{"compound": "Si-rich a-SiN:H with 13 at.% H (Si₅₂N₅₆H₁₆ model)", "system": "reaction Si-Si + H2 → Si-H + H-Si of one molecule with one Si-Si bond, one bond selected for low TS energy, r = 2.26 Å, CN(attacked Si) = 3 N + 1 Si, CN(leaving Si) = 3 N + 1 Si, angles to the bond at the leaving atom 96°, 109° and 122°", "method": "transition-state theory on r²SCAN+rVV10", "remark": "not checked against measurements; the glass is a bond-switching model; a higher saddle may lie on the way; no tunnelling or back reaction", "log10 of the pre-exponential factor in s⁻¹ at 900 °C, including the zero-point contribution": 9.6}
{"compound": "isolated Mn(ads) at step B (triangular microfacet) of Mg(0001)", "method": "r²SCAN+rVV10", "E(step foot) − E(terrace) [eV]": -0.815}
{"compound": "Si(100)-(2×1) with a monolayer of hydrogen (one H on every dimerized Si)", "system": "reaction Si-H* + SiH2(NHtBu)2 → Si-NHtBu* + SiH3(NHtBu) (ligand's swap with surface hydrogen), 1.18 nm² surface cell", "method": "r²SCAN+rVV10", "remark": "not checked against measurements", "reactant Ead (negative for exothermic adsorption) [eV]": -0.57, "ΔE from infinitely separated reactants to infinitely separated products [eV]": 0.07, "energy change on going from infinitely separated reactants to surface-bound products, before any desorb [eV]": -0.34, "energy of desorption of the volatile reaction product [eV]": 0.41}
{"compound": "polar Pca2₁ phase of HfO₂ with 3.12 cat.% Y and F on 1.56% of anion sites", "system": "fully relaxed, single Hf₃₁YO₆₃F SQS", "method": "HSE06 hybrid DFT", "mean static k value at fixed strain": 20.6, "κ along the long axis a (static, fixed strain)": 18.2, "low-frequency dielectric constant along [010], clamped cell": 22.2, "ε33^S (static, polar axis c)": 21.4}
{"compound": "MoN", "space_group": "Pnma", "system": "dissolved Zn, rich limits set by the pure elements or spontaneous vacancies, ignoring other compounds", "method": "r2SCAN meta-GGA", "remark": "not checked against measurements; the perfect host can distort, which makes this less sure; this route is in doubt", "activation energy for interstitial diffusion at equilibrium under Mo-rich conditions, referenced to the most stable site [eV]": 7.83, "activation energy for interstitial diffusion at equilibrium under N-rich conditions, referenced to the most stable site [eV]": 8.85}
{"compound": "hcp Ru(0001)/3.5 H atoms per nm²/hcp Ru(0001) junction", "system": "stack order bottom → top, close-packed rows ∥", "method": "DFT (PBEsol)", "remark": "the same calculation in r2SCAN missed its lab check; an idealized interface", "work of separation for the easiest cleavage plane [J m⁻²]": 5.52}
{"compound": "amorphous mixed oxide of indium, gallium and zinc in the atomic proportions 2:1:3", "system": "In atom (bonded to 5 O; to 6 O without the defect; 2.58 Å from the defect) at an O vacancy holding two H (charge 0; as two H on metals; the missing O was bonded to 4 In; nearest metals In at 2.2 Å, In at 2.3 Å, In at 2.4 Å, In at 2.8 Å and Zn at 3.0 Å)", "method": "HSE06 on r²SCAN geometries", "remark": "such values missed their lab check, which had only other elements; a learned potential made the glass; the sign means little, as η is near 1", "¹¹⁵In quadrupolar coupling constant C_Q [MHz]": -209}
{"compound": "α-quartz SiO₂(0001) with 9.7 geminal silanols/nm² and 5.6 added HCl/nm²", "system": "one impact of a neutral 25 eV Ar atom, at the instant of maximum force on the projectile, normal incidence onto a 0 K slab, aimed 0.1 Å from the highest Si, flight line 1.22 Å from Cl (0.6 Å above the top) and 0.10 Å from Si (1.1 Å below the top)", "method": "PBEsol on r²SCAN geometries", "remark": "not checked against measurements; one trajectory, not a mean", "potential energy referenced to the undisturbed surface and a distant projectile [eV]": 7.06}
{"compound": "intragranular diffusion of H in bulk Cu", "method": "r²SCAN+rVV10", "remark": "the same calculation in r2SCAN missed its lab check", "activation energy for interstitial H migration [eV]": 0.38}
{"compound": "4H-SiC", "space_group": "P63mc", "system": "Ca on Si's site, 4H polytype, charge 0, spin 1, on the quasi-cubic site of Si, about Cs symmetry, nucleus: Ca with 5 C at 2.23 to 2.89 Å, part of the defect, 2.24 Å from the atom with the most spin", "method": "DD-PBE0 on HSE06 geometries", "remark": "rough, as it's sensitive to the k-mesh; the isotropic part lacks core polarization", "⁴³Ca Fermi contact coupling [MHz]": -3.52, "anisotropic ⁴³Ca hyperfine constant b (A∥ = a + 2b) [MHz]": 4.20}
{"compound": "Al(CH₃CH(CH₂)CH₃)2F* decomposition to Al(CH₃CH(CH₂)CH₃)F* and CH₃CH(CH₂)CH₃* on the Al-terminated (10-11) surface of Ni₂Al₃", "method": "r²SCAN+rVV10//rev-vdW-DF2", "remark": "this method puts whole depositions too far uphill", "reaction energy with each species adsorbed separately [eV]": -0.26}
{"compound": "O vacancy with 2 added H atoms near the amorphous HfO₂/amorphous SiO₂ interface", "system": "2.0 Å deep in a-HfO₂, measured from interface 1", "method": "HSE06 hybrid DFT", "remark": "one site in one model; the defect moves or rebonds away from this site; a lower structure may be missing; not checked against measurements", "H binding energy, positive when bound, referenced to 2 separate H_i 3.8 Å into a-HfO₂, EF at mid-gap of a-HfO₂ [eV]": -1.48}
{"compound": "rock-salt lead monoselenide", "system": "Cl interstitial, Δμi = 0 for all elements, relative to the elemental phases", "method": "HSE06 hybrid DFT", "remark": "a lower state may be missing; the guest may have taken a host atom's site; not checked against measurements", "energy of formation for net charge +1 with the electron chemical potential at the VBM [eV]": 0.77}
{"compound": "atomic F on the Mo/Si-terminated tetragonal MoSi2(110) surface", "system": "3 F adatoms per cell (5.6 nm⁻²), the most weakly bound one in its preferred site while the rest remain adsorbed", "method": "rev-vdW-DF2", "height h of F above the top atoms of the bare surface [angstrom]": 1.93, "F–Si NN distance [angstrom]": 1.68, "minimum separation between this F and the remaining F adatoms [angstrom]": 4.54, "Bader charge on F [e]": -0.85}
{"compound": "GeO₂ in the amorphous state", "system": "reaction Ge-O + HCl → Ge-Cl + H-O of one molecule with one Ge-O bond, scission of a representative 1.75 Å bond, with 4 O around the attacked germanium and 2 Ge subtending 126° at the leaving oxygen", "method": "r²SCAN+rVV10", "remark": "a learned potential made the glass; the highest of 2 saddles", "ZPE correction to the TS energy (relative to the gas-phase molecule and the empty glass) [eV]": 0.05}
{"compound": "CCHCHCHCCHCHC* → CHCHCCHCHCHC* + C* on Pt(111)", "method": "rev-vdW-DF2", "dTS(C–C) of the breaking bond [angstrom]": 2.16, "magnitude of the imaginary frequency at the transition state in the rigid-slab approximation [1/cm]": 215, "Q_ads^TS (Bader, net) [e]": -0.44, "ZPE(TS) − ZPE(reactant state) [eV]": -0.05}
{"compound": "gallium zinc oxide (amorphous, 1 Ga per 2 Zn)", "system": "Ga atom (bonded to 5 O; 3.90 Å from the defect) at an O vacancy holding one H (charge +1; as H on metal; the missing O was bonded to 2 Ga and 1 Zn; nearest metals Zn at 1.9 Å, Ga at 2.0 Å, Ga at 2.4 Å, Zn at 3.2 Å and Ga at 3.3 Å)", "method": "r2SCAN meta-GGA", "remark": "not checked against measurements; a learned potential made the glass; without the cell's charged background, about 0.2 eV higher per unit of positive charge; with the core hole its sign may differ", "initial-state chemical shift of the Ga 1s binding energy from its mean in the defect-free film [eV]": 0.46, "defect-induced initial-state shift in the Ga 1s binding energy of the same atom [eV]": 0.54}
{"compound": "RP-structured Ca₄Ti₃O₁₀", "system": "(001) film at +2% biaxial strain, space group Pc, the ideal Ruddlesden-Popper cell's axes a ≤ b", "method": "PBEsol on r²SCAN+rVV10 geometries", "remark": "not checked against measurements; the Ruddlesden-Popper cell can't hold tilts that may lower it", "average a-axis dynamical effective charge of calcium [e]": 2.42, "average Z*bb(Ca) [e]": 2.42, "mean Z*cc(Ca) [e]": 2.56, "average a-axis dynamical effective charge of titanium [e]": 6.21, "average Z*bb(Ti) [e]": 6.21, "mean Z*cc(Ti) [e]": 5.99}
{"compound": "the gas-phase protolysis BCl3 + HBr → BBrCl2 + HCl", "method": "ωB97M-V//ωB97X-D3(BJ)", "remark": "this method missed its lab check on activation energies", "activation enthalpy at 298 K relative to the separated reactants on the singlet surface [kJ mol⁻¹]": 96.3}
{"compound": "monoclinic ZrO2", "space_group": "P21/c", "system": "Hf on Zr's site next to Mg on Zr's site, charge -2, atom: Mg with 7 O at 2.02 to 2.52 Å, part of the defect", "method": "r²SCAN ΔSCF", "remark": "such values missed their lab check, which had only other elements; the frozen core may make Mg's shifts 10 to 20% too large", "Mg 2p XPS chemical shift vs. Mg on the Zr site (q = -2) [eV]": 0.02, "Mg 2p initial-state CLS vs. Mg_Zr (q = -2) [eV]": 0.02, "core-hole screening contribution to the Mg 2p binding-energy shift with respect to substitutional Mg_Zr with charge -2 [eV]": 0.00}
{"compound": "8-formula-unit perovskite BaZrO₃ cell containing 1 Zn and 2 Ta in place of Zr atoms", "system": "lowest-energy configuration found, zero stress, SG P4/m, pseudocubic a ≤ b ≤ c, single-domain, 0 K, strain held fixed", "method": "DFT-LDA", "remark": "the same calculation in r2SCAN+rVV10 missed its lab check", "average total (electronic + ionic) dielectric constant": 54.3, "static dielectric tensor component εaa": 47.5, "static dielectric tensor component εbb": 57.7, "static relative permittivity along the c axis": 57.7}
{"compound": "InP(100)-(2×2), ending in P dimers with one H each", "system": "etch step *PH + HCl(g) → Cl (on 2 In) + *PH-H (HCl splitting its H-Cl bond), surface unit cell of 1.39 nm²", "method": "transition-state theory on RPBE//r²SCAN+rVV10", "remark": "not checked against measurements", "log10 of the pseudo-first-order rate constant in s⁻¹ per free site, from the gas at 1 Torr and 25 °C": -6.7, "log10 of the pseudo-first-order rate constant in s⁻¹ per free site, from the gas at 1 Torr and 250 °C": -2.5, "log10 of the pseudo-first-order rate constant in s⁻¹ per free site, from the gas at 1 Torr and 600 °C": -0.2}
{"compound": "TS for the homogeneous vapor-phase exchange of ligands that converts TiF₄ and SiCl(CH₃)₃ into TiClF₃ and SiF(CH₃)₃", "system": "singlet PES", "method": "ωB97X-D3(BJ)", "length of the developing silicon–fluorine bond [angstrom]": 1.93, "Mayer bond order between the bond-forming Si and F atoms": 0.46}
{"compound": "gaseous TeH(NEt2)", "system": "name: (diethylamido)hydridotellurium", "method": "CCSD(T)//ωB97X-D3(BJ)", "remark": "not checked against measurements", "first vertical ionization energy [eV]": 8.23, "AEA (anion consists of loosely bound fragments) [eV]": 0.68, "vertical detachment energy (VDE) of the anion as a loosely bound fragment complex [eV]": 2.35}
{"compound": "subsurface interstitial O under the N-terminated ε-TaN(10-11) surface", "system": "oxygen overlayer of 9.5 atoms/nm² (8 per cell), most loosely bound atom at its most stable interstitial site within a depth of 2.15 Å, others left adsorbed", "method": "rev-vdW-DF2", "remark": "the layer reconstructs the surface, and other reconstructions may be lower; a whole plane shifted sideways, so it may depend on the slab's size", "height h of O above the top atoms of the bare surface [angstrom]": -1.71, "O–Ta NN distance [angstrom]": 2.13, "O–N NN distance [angstrom]": 2.56, "minimum separation between this O and the remaining O adatoms [angstrom]": 2.69, "Bader charge on O [e]": -1.23}
{"compound": "HfO₂(001) (monoclinic, aminated, 3.8 bridging NH₂ + 3.8 bridging OH per nm²)", "system": "F atom (bonded to Mo; accepting an H bond from N, accepting an H bond from O; one of 4 alike) of intact adsorbed MoF6, θ = 0.95 nm⁻²", "method": "HSE06 ΔSCF on r²SCAN+rVV10 geometries", "remark": "not checked against measurements; the surface is metastable, as it has a lower form; at best metastable, as a reacted form is lower", "F 1s core-electron binding energy shift (ΔCEBE) relative to F bound to Mo in an isolated MoF₆ molecule [eV]": -3.61}
{"compound": "amorphous InGaZnO4 (cooled at 3 K/ps)", "system": "H on metal at an O vacancy holding one H (charge -1; with two electrons trapped on metals)", "method": "LAK on r²SCAN geometries", "remark": "such values missed their lab check, which had only other elements; a learned potential made the glass; some sites may ionize in a larger cell; some sites include a lasting rearrangement of the glass; most sites are probably less stable than at charge +1", "average absolute value of C_Q(²H) across 29 sites [MHz]": 0.064, "²H nuclear quadrupole coupling constant C_Q (absolute value, minimum over 29 sites) [MHz]": 0.031, "largest ²H NMR quadrupolar coupling magnitude C_Q in a set of 29 sites [MHz]": 0.104, "spread (1 s.d.) in the absolute value of the nuclear quadrupole coupling constant C_Q of ²H among 29 sites [MHz]": 0.018, "size of the quadrupole coupling C_Q of ²H, mean over the 4 sites where it's bonded to 1 Ga [MHz]": 0.088, "mean magnitude of the nuclear quadrupole coupling constant C_Q of ²H over the 5 sites bonded to 1 Ga and 1 Zn [MHz]": 0.079}
{"compound": "rutile TiO2", "space_group": "P42/mnm", "system": "Ru on Ti's site, charge 0, spin 1, about D2h symmetry, nucleus: O with 2 Ti at 1.91 to 1.97 Å and 1 Ru at 2.00 Å, 2.0 Å from the atom with the most spin, mean of 4 alike", "method": "DD-PBE0 on HSE06 geometries", "¹⁷O Fermi contact term [MHz]": -1.34, "¹⁷O dipolar hyperfine coupling T (A∥ = a_iso + 2T) [MHz]": -4.89, "¹⁷O NQCC [MHz]": -3.72, "integrated spin magnetization in the atom's Voronoi volume [electrons]": 0.051}
{"compound": "CH₃F* → CH₃* + F* on Si-terminated HfSi(210) (b < c < a)", "method": "harmonic transition-state theory on RPBE//rev-vdW-DF2", "remark": "a structure isn't fully relaxed", "200 °C forward rate constant, log10(k/s⁻¹)": 9.3, "300 °C forward rate constant, log10(k/s⁻¹)": 10.1, "400 °C forward rate constant, log10(k/s⁻¹)": 10.6, "lg(k_rev/s⁻¹) at 300 °C, site-normalised, unit coverages": -3.4, "base-10 logarithm of the reactive sticking coefficient at 300 °C": -4.0}
{"compound": "Si vacancy with added 4 H near the interface of SiO2 on the polar faces of 4H-SiC", "system": "at a depth of 0.7 Å in 4H-SiC, measured from interface 1 between its Si face (0001) and SiO₂", "method": "HSE06 hybrid DFT", "remark": "one site in one model; the defect moves or rebonds away from this site; its depth differs with its charge", "net spin polarization N↑ − N↓ in charge state +3 [μ_B]": 1, "largest atomic Hirshfeld spin population, on C, charge state +3 [μ_B]": 0.51}
{"compound": "indium zinc oxide (amorphous, 1 In per 2 Zn)", "system": "In atom (bonded to 5 O; 3.10 Å from the defect) at an O vacancy with one H 2.4 Å away (charge -1; as H on metal; the missing O was bonded to 2 In and 2 Zn; the metals nearest to the vacant site are In at 1.8 Å, Zn at 2.2 Å, In at 2.4 Å, Zn at 2.4 Å and Zn at 3.5 Å)", "method": "r2SCAN meta-GGA", "remark": "not checked against measurements; a learned potential made the glass; it may ionize in a larger cell; metals trap two of the electrons, and in HSE06 such forms are almost never as stable as charge +1; without the cell's charged background, about 0.2 eV higher per unit of positive charge; with the core hole its sign may differ", "initial-state chemical shift of the In 1s binding energy from its mean in the defect-free film [eV]": 0.09, "defect-induced initial-state shift in the In 1s binding energy of the same atom [eV]": -0.05}
{"compound": "additional lanthanum atom in the amorphous Ni₅₀Ta₅₀ matrix", "system": "largest-void insertion with ionic relaxation, mean of the per-site values", "method": "r2SCAN meta-GGA", "remark": "not checked against measurements; a learned potential made the glass", "solution energy with respect to elemental bulk La [eV]": 2.78, "E_sol(TS) of the lowest-barrier hop, ref. bulk La [eV]": 4.55}